Computed values

optB86b-vdW on r2SCAN geometries run on NbC in Fm-3m, Os migration by the interstitial mechanism (remark: not checked against measurements) finished: barrier to long-range 3D migration = 1.17 eV, formation energy of the highest transition state for Os migration, referenced to bulk Os = 10.10 eV
ωB97X-D3(BJ) run on the transition state of the gas-phase silylation MoOF4 + Si2Cl6 → MoO(SiCl3)F3 + SiCl3F, singlet path finished: imaginary-mode wavenumber (magnitude) = 135 cm⁻¹, r_Mo–Cl (extra reactant–reactant bond) = 2.73 Å, Mo-Cl Mayer bond order (extra bond between the reactants) = 0.45, net charge of the first reactant fragment from Hirshfeld population analysis = 0.16 e
PBEsol ΔSCF on r2SCAN+rVV10 geometries run on amorphous HfO2 with 6.7 F atoms/nm², F atom (bonded to Hf of the surface) of intact adsorbed ClF3, 0.84 nm⁻² coverage (remark: not checked against measurements; one small patch, and a learned potential made the glass; the surface is metastable, as it has a lower form; partly dissociated, with a bond stretched by over 18%; at best metastable, as a reacted form is lower) finished: F 1s XPS chemical shift with respect to the F atom of gas-phase ClF3 that is bound to Cl and lies 1.71 Å from its non-hydrogen neighbour = -2.74 eV
rev-vdW-DF2 run on AbC BcA-stacked SnSSe/ZrS2 heterobilayer with SnSSe on top, ordered S-Sn-Se from the bottom, stacking listed bottom to top, anions in uppercase, layers strained to a common in-plane lattice constant (remark: not checked against measurements) finished: absolute VBM position (referenced to the vacuum above) = -6.016 eV, conduction band minimum relative to the top vacuum level = -5.347 eV
hybrid DFT (HSE06) run on adsorbed Sn atom (Sn_ad) on free-standing monolayer 1T-PtSe2 (remark: a charge is only barely stable) finished: favored charge state with the Fermi energy at the gap centre = 0.00 e, maximum stable defect charge q_max = 2 e, minimum stable defect charge q_min = -1 e
r2SCAN+rVV10 run on (2×1)-reconstructed Si(100) with OH/H-capped dimers (one of each per dimer), every OH on the same side of the row, etch step (*Si)2(*SiH)Si(OH) + HBr(g) → (*Si)2(*SiH)SiBr + H2O(g) (HBr replacing OH), 1.18 nm² slab cell (remark: the saddle covers only a later part of the step; the surface is metastable, as it has a lower form) finished: zero-point correction to the activation barrier from the adsorbed state = 0.07 eV
DFT (r2SCAN) run on a-InZnO (In:Zn = 2:1), Zn atom (bonded to 4 O; 2.78 Å from the defect) at interstitial H (charge +1; as a hydroxyl; nearest metals In at 2.6 Å, In at 2.7 Å, In at 2.7 Å, Zn at 2.8 Å and In at 2.9 Å) (remark: not checked against measurements; a learned potential made the glass; includes a lasting rearrangement of the glass; without the cell's charged background, about 0.2 eV higher per unit of positive charge; with the core hole its sign may differ) finished: Zn 1s XPS binding energy shift (initial-state approximation) referenced to the mean of all Zn sites in the defect-free film = 0.34 eV, ΔEB(Zn 1s, initial state) with respect to the same site in the defect-free cell = 0.04 eV
DFT (r2SCAN) run on monoclinic ZrO2 in P21/c, gold on the zirconium site (AuZr), net magnetization 1 μB (q = 0), 0 μB (q = -1) (remark: one charge is never the lowest (negative U); this method missed its lab check) finished: charge-state transition level (0/−1) referenced to the VBM = 0.42 eV, charge-state transition level (0/−1) under the CBM = 3.73 eV